Calculated properties

r²SCAN (PySCF, basis: jun-cc-pV(Q+d)Z) gives the pathway for AlH insertion into the FH2Si-NH2 bond a prereactive complex binding energy of 73.10 kJ/mol.

CCSD(T) at the basis limit gives the pathway for Al(OH) insertion into the HOH2Si-SH bond a prereactive complex binding energy of 28.49 kJ/mol, a ΔE‡ for insertion of 77.67 kJ/mol and a reaction energy ΔE of -102.89 kJ/mol.